Computed values

exchange reaction GeH₄(g) + Al(CH₃)₃(g) → GeH₃CH₃(g) + AlH(CH₃)₂(g); transition-state theory with Eckart tunneling on ωB97M-V//ωB97X-D3(BJ) (remark: not checked against measurements); log10 of the rate constant in cm³ molecule⁻¹ s⁻¹ (100 °C, high-pressure limit) -30.3; log10 of the rate constant in cm³ molecule⁻¹ s⁻¹ (200 °C, high-pressure limit) -26.7; log10 of the rate constant in cm³ molecule⁻¹ s⁻¹ (300 °C, high-pressure limit) -24.3; log10 of the rate constant in cm³ molecule⁻¹ s⁻¹ (400 °C, high-pressure limit) -22.6
glassy InGaZnO₄, In atom (neighbours O at 2.16, 2.18, 2.23 and 2.24 Å; H at 1.85 Å; nearest metal Ga at 3.16 Å; 1.85 Å from the defect) at interstitial H (charge -1; as H on metal; nearest metals In at 1.8 Å, In at 1.9 Å, Ga at 3.1 Å, Ga at 3.2 Å and Zn at 3.4 Å); HSE06 on r²SCAN geometries (remark: such values missed their lab check, which had only other elements; a learned potential made the glass; usually not the lowest form at this charge; includes a lasting rearrangement of the glass); quadrupole coupling C_Q of ¹¹⁵In -163 MHz; field-gradient asymmetry η 0.26
O-atom loss on electron ionization of gaseous ReO(OH) (products: Re(OH)⁺ + O + 2 e⁻); B2GP-PLYP-D3(BJ)//ωB97X-D3(BJ) (remark: not checked against measurements); thermochemical threshold energy at 0 K 14.67 eV
interfacial Ti in the Rh(111)/Al₂O₃(0001) coincidence interface (alpha polymorph of Al₂O₃, Al-terminated), one solute atom per 0.75 nm², matched at 3:1 surface cells, rotated by 30°, Al2O3 strained by -2.2% and -2.2%; r²SCAN (remark: this method missed its lab check; an idealized interface, with no sites tried inside the Al2O3; the cell's two interfaces act on each other across the thin layer; the host has moments that may be an artifact); Rice-Wang change in the work of separation per solute atom (negative if embrittling) (solute on the Rh fracture surface) -0.06 eV; change in the work of separation per area (solute on the Rh fracture surface) -0.01 J/m²
gaseous butyrolactone, name: γ-butyrolactone; ωB97X-D3(BJ); least positive Hirshfeld charge on one O atom -0.28 e; most positive Hirshfeld charge on one O atom -0.13 e; Hirshfeld charge on the C atom that bears no H 0.19 e; least positive Hirshfeld charge on one CH2 group 0.03 e; most positive Hirshfeld charge on one CH2 group 0.13 e
titanium silicocarbide (space group P6₃/mmc), diffusion of interstitial Ru; r²SCAN (remark: not checked against measurements); migration barrier (within the (001) plane) 1.01 eV; upper bound on the migration barrier (in all three dimensions) 8.60 eV; solution energy at the highest saddle (against bulk Ru) 1.52 eV
gaseous MoO2ClI⁻, doublet, anion of: chloroiododioxomolybdenum; ωB97X-D3(BJ); Mo-O distance (center to ligand) 1.697 Å; Mo-Cl distance 2.348 Å; Mo-I distance 2.677 Å; Cl-Mo-I angle 96 degrees; Cl-Mo-O angle 111 degrees; I-Mo-O angle 110 degrees
gas-phase reaction HfCl4 + Si(NH2)4 → Hf(NH2)Cl3 + SiCl(NH2)3, second reactant: a molecular model of an amino group; surface modeled: silicon nitride; ωB97X-D3(BJ) (remark: the pair has a much lower bound form, so the molecule may stay on the site instead); reaction entropy at 298 K and 1 bar 62.8 J/(mol K); zero-point contribution to the reaction enthalpy -6.1 kJ/mol
the intermediate in the aqueous oxidation of the Si-Si bond of SiH(OH)2-SiH3 (a cluster model of silicon) by peracetic acid, 3 further explicit waters, etchant at 1 mol/L, multistep oxidation; at this point: adduct; B3LYP-D4/C-PCM; Si-Si distance (bond to the leaving group) 2.393 Å
amorphous HfO₂ with 6.7 OH groups/nm², Cl atom (in Cl3Si; bonded to Si; one of 3 alike) of reacted SiCl4 (split into Cl3Si (on O) and Cl (on Hf)), coverage 0.84 per nm²; r²SCAN+rVV10 (remark: one small patch, and a learned potential made the glass; other products may be lower); bond length Cl-Si 2.05 Å; height above the adsorbate-free surface's top heavy atom 1.8 Å
YAl₃N₄ (yttrium aluminum nitride) (space group Cm), Co at the Y position (Co_Y), an ordered alloy; DD-RSH-CAM (remark: less sure for a partly filled d or f shell; the carriers may be the host's own; a charge may not be stable; this method missed its lab check); transition level above valence band (+3/+1) 0.52 eV; transition level below conduction band (+3/+1) 3.75 eV
N occupying the oxygen site in amorphous 1:1:4 In-Ga-Zn oxide, at an O site originally bonded to Zn at 1.91 Å, Zn at 1.95 Å, Zn at 1.96 Å, In at 2.18 Å, Fermi level at the conduction band minimum, against ½N2 and ½O2; HISS (remark: a learned potential made the glass; not checked against measurements, and a related check on crystals missed; a single hole may be bound too weakly; one site in one model); formation energy (charge 0) 5.08 eV
a free-standing (100) film of 4 cation layers cut from body-centred tetragonal (P42/mnm) GaN, indexed on a 5.5 × 5.5 × 3.2 Å cell, bare; PBEsol on r²SCAN+rVV10 geometries (remark: not checked against measurements); surface energy (mean of both faces) 1.21 J/m²; energy relative to the bulk wurtzite (P63mc) phase 442.2 meV per cation; energy of the crystal that it was cut from relative to the bulk wurtzite (P63mc) phase 114.1 meV per cation; magnitude of the difference between its faces' vacuum levels 0.00 eV
wurtzite-type AlN, (0001) film at -2% biaxial strain, uniform polarization reversal through the layered hexagonal structure; GGA-PBEsol; spontaneous polarization (half the charge switched along c) 143.8 μC/cm²
O/Ir(100) (fcc Ir) at 14.4 O atoms/nm² after random deposition and annealing, mean of 2 samples, 118 Å² surface cell; PBEsol with spin–orbit coupling + Boltzmann transport (remark: the same calculation in r2SCAN missed its lab check); diffuseness 1 - p of electron scattering (share of drift momentum lost, 0 if specular) 0.794; added resistivity times thickness per surface of a thick film 6.10 μΩ cm nm
wurtzite zinc(II) oxide, As at the Zn position (As_Zn), charge +1; r²SCAN; on-site force constant of As (softest direction) 18.0 eV/Å²; on-site force constant of As (intermediate direction) 18.3 eV/Å²; on-site force constant of As (stiffest direction) 20.5 eV/Å²